| Crystal | Space group | System | experiment | Theory | Result |
|---|---|---|---|---|---|
| PbMg2SeTe2 | P3m1 | - | - | r2SCAN | density 4.702 g/cm³; mean distance to the nearest neighbour 2.778 Å; lattice constant a 4.439 Å; lattice constant c 12.21 Å; mean distance from the Mg site to its 4 nearest neighbours 2.731 Å |
| hexagonal Ti$_6$Sn$_2$As | P-62m | - | - | r2SCAN | density 6.177 g/cm³; mean distance to the nearest neighbour 2.655 Å; lattice constant a 7.185 Å; lattice constant c 3.604 Å; mean distance from the Ti site to its first shell of neighbours 2.953 Å |
| hexagonal Mo$_2$TiN | P6$_3$/mmc | - | - | PBEsol | density 7.882 g/cm³; mean distance to the nearest neighbour 2.280 Å; lattice constant a 2.991 Å; mean distance from the Ti site to its 12 nearest neighbours 2.926 Å |
| Ni8Al2P | Immm | - | - | r2SCAN | density 7.478 g/cm³; mean distance to the nearest neighbour 2.282 Å; lattice constant a 4.000 Å; lattice constant b 5.082 Å; lattice constant c 12.11 Å; mean distance from the Ni site to its first shell of neighbours 2.488 Å |
| monoclinic AlGaTa$_2$O$_8$ | Cm | - | - | HSE06 | density 6.711 g/cm³; mean distance to the nearest neighbour 1.876 Å; lattice constant a 12.32 Å; lattice constant b 3.795 Å; lattice constant c 6.519 Å; β of the conventional cell 107.7 ° |
| cubic KSbF$_6$ | Fm-3m | - | KSbF6 (cubic, Ia-3): density = 3.457 g/cm³ | PBEsol | density 2.464 g/cm³; mean distance to the nearest neighbour 1.995 Å; lattice constant a 9.049 Å; mean distance from the K site to its 6 nearest neighbours 2.618 Å |
| Ba6Bi3Se2 | I4/mmm | - | - | r2SCAN | density 5.189 g/cm³; mean distance to the nearest neighbour 3.224 Å; lattice constant a 6.131 Å; lattice constant c 27.39 Å; mean distance from the Se site to its 5 nearest neighbours 3.087 Å |
| hexagonal CuMoF$_6$ | P6$_3$/mmc | - | - | r2SCAN | density 3.986 g/cm³; mean distance to the nearest neighbour 2.012 Å; lattice constant a 5.165 Å; lattice constant c 9.862 Å; mean distance from the Cu site to its 12 nearest neighbours 2.899 Å |
| monoclinic PtMoSe$_4$ | C2/m | - | - | rVV10 | density 7.566 g/cm³; mean distance to the nearest neighbour 2.579 Å; lattice constant a 12.86 Å; lattice constant b 3.592 Å; lattice constant c 6.639 Å; β of the conventional cell 119.7 ° |
| orthorhombic Pd$_2$CuAuZn | Cmcm | - | - | r2SCAN | density 12.39 g/cm³; mean distance to the nearest neighbour 2.634 Å; lattice constant a 4.010 Å; lattice constant b 17.66 Å; lattice constant c 4.079 Å; mean distance from the Cu site to its 12 nearest neighbours 2.780 Å |
| trigonal ordered Hf$_{0.5}$Zr$_{0.5}$Cr$_2$ | P-3m1 | - | - | r2SCAN | density 8.926 g/cm³; mean distance to the nearest neighbour 2.617 Å; lattice constant a 5.044 Å; lattice constant c 8.066 Å; mean distance from the Cr site to its 6 nearest neighbours 2.508 Å |
| cubic LiNbRuGe | F-43m | - | - | PBEsol | density 8.201 g/cm³; mean distance to the nearest neighbour 2.620 Å; lattice constant a 6.051 Å; mean distance from the Ge site to its 8 nearest neighbours 2.620 Å |
| orthorhombic AuLi$_2$ | Pnma | - | - | r2SCAN | density 7.792 g/cm³; lattice constant b 4.161 Å |
| Au4Ag4Ge | I4/mmm | - | - | r2SCAN | density 13.67 g/cm³; mean distance to the nearest neighbour 2.876 Å; lattice constant a 8.885 Å; lattice constant c 3.976 Å; mean distance from the Ge site to its 12 nearest neighbours 2.916 Å |
| monoclinic C$_{14}$H$_{24}$Ge$_2$ | C2/m | - | - | HSE06+D3 | density 1.399 g/cm³; mean distance to the nearest neighbour 1.135 Å; lattice constant b 10.60 Å; lattice constant c 5.612 Å; β of the conventional cell 107.2 °; mean distance from the Ge site to its 4 nearest neighbours 1.934 Å |
| monoclinic ScAl$_2$BN$_4$ | P2/m | - | - | HSE06 | density 3.962 g/cm³; mean distance to the nearest neighbour 1.895 Å; lattice constant a 5.184 Å; lattice constant b 2.770 Å; lattice constant c 5.294 Å; β of the conventional cell 113.9 ° |
| rhombohedral Al$_5$N$_3$PBi | R3m | - | - | r2SCAN | density 4.448 g/cm³; mean distance to the nearest neighbour 2.077 Å; lattice constant a 3.195 Å; lattice constant c 52.82 Å; mean distance from the Bi site to its 4 nearest neighbours 3.096 Å |
| tetragonal BaAgCuAs$_2$ | P4/nmm | - | - | r2SCAN | density 7.094 g/cm³; mean distance to the nearest neighbour 2.745 Å; lattice constant a 4.534 Å; lattice constant c 10.44 Å; mean distance from the As site to its first shell of neighbours 2.631 Å |
| monoclinic Al$_2$W$_2$O$_7$ | C2/m | - | - | r2SCAN | density 7.285 g/cm³; mean distance to the nearest neighbour 1.788 Å; lattice constant a 7.009 Å; β of the conventional cell 103.6 ° |
| 1T-VTe2 | P-3m1 | spins alternating (10-10) planes | - | rev-vdW-DF2 | density 6.849 g/cm³; mean distance to the nearest neighbour 2.693 Å |
| NiCoGe | P63/mmc | - | - | PBEsol | density 9.349 g/cm³; mean distance to the nearest neighbour 2.353 Å; lattice constant a 3.966 Å; lattice constant c 4.961 Å; mean distance from the Ni site to its 14 nearest neighbours 2.587 Å |
| TlOBr | Pmmn | - | - | r2SCAN+D3(BJ) | density 7.207 g/cm³; mean distance to the nearest neighbour 2.393 Å; lattice constant a 3.787 Å; lattice constant b 4.179 Å; lattice constant c 8.745 Å; mean distance from the Br site to its 2 nearest neighbours 2.744 Å |
| monoclinic PbGe$_5$ | P2$_1$/m | - | - | r2SCAN | density 6.164 g/cm³; mean distance to the nearest neighbour 2.501 Å; lattice constant a 7.262 Å; lattice constant b 4.155 Å; lattice constant c 10.19 Å; β of the conventional cell 90.34 ° |
| Ga4Al2As3P3 | P3m1 | - | - | r2SCAN | density 4.182 g/cm³; mean distance to the nearest neighbour 2.390 Å; lattice constant a 3.935 Å; lattice constant c 19.26 Å; mean distance from the P site to its 4 nearest neighbours 2.387 Å |
| monoclinic NaTlIn$_2$ICl$_3$ | Pm | - | - | PBEsol | density 4.856 g/cm³; mean distance to the nearest neighbour 2.882 Å; lattice constant a 6.567 Å; lattice constant b 4.380 Å; lattice constant c 8.620 Å; β of the conventional cell 107.8 ° |
| tetragonal RhGa$_2$ | P4/mmm | - | - | r2SCAN | density 7.952 g/cm³; mean distance to the nearest neighbour 2.545 Å; lattice constant a 4.249 Å; lattice constant c 2.803 Å; mean distance from the Rh site to its 10 nearest neighbours 2.597 Å |
| tetragonal FeCu$_4$Ni$_4$ | I4/mmm | - | - | PBEsol | density 9.229 g/cm³; mean distance to the nearest neighbour 2.460 Å; lattice constant a 7.398 Å; lattice constant c 3.582 Å; mean distance from the Cu site to its 12 nearest neighbours 2.489 Å |
| tetragonal HfFeRhIn | P4$_2$/mmc | - | - | r2SCAN | density 11.93 g/cm³; mean distance to the nearest neighbour 2.734 Å |
| NiGeO3 | Cmcm | - | - | r2SCAN | density 6.327 g/cm³; mean distance to the nearest neighbour 1.915 Å; lattice constant a 2.826 Å; lattice constant b 9.471 Å; lattice constant c 7.034 Å; mean distance from the Ni site to its 8 nearest neighbours 2.282 Å |
| LiMgPdSn | P4/nmm | - | - | r2SCAN | density 6.199 g/cm³; mean distance to the nearest neighbour 2.767 Å |
| monoclinic Cs$_2$PdHg$_2$Cl$_8$ | C2/m | - | - | HSE06 | density 4.093 g/cm³; mean distance to the nearest neighbour 2.506 Å; lattice constant a 12.19 Å; lattice constant b 7.211 Å; lattice constant c 10.46 Å; β of the conventional cell 111.2 ° |
| K3AlF6 | Fm-3m | -2% biaxial strain in the (001) plane | - | HSE06 | density 2.766 g/cm³; mean distance to the nearest neighbour 2.107 Å; shortest distance from F to its first shell of neighbours 1.795 Å; longest distance from F to its first shell of neighbours 1.824 Å; strain normal to the (001) plane 0.735 % |